When the initial uptake of RuO4 after the inhibitor butylphosphonic acid (100 Pa; a layer with a one-molecule gap in each cell wherever it stays, which leaves SiOCH with none) on bare Cu(111) vs. methylated a-SiO2 as a SiOCH model (2.8 nm⁻² Si-CH3, 1.4 nm⁻² OH) (precursor pressure at the surface 10 Pa) is calculated with transition-state theory on rev-vdW-DF2//r2SCAN+rVV10 (no better than guessing on published processes) (remark: this method missed its lab check on sticking probabilities; first steps on ideal surfaces, not a film's selectivity; one patch of a glass that a learned potential made; the slab may have a lower form; this approach missed its lab check on selectivity; uptake on Cu(111) is rough; uptake on SiOCH may be too low), the log10 of the uptake rate on Cu(111) over that on SiOCH (150 °C) is 5.9 and the log10 of the uptake rate on Cu(111) over that on SiOCH (250 °C) is 4.6.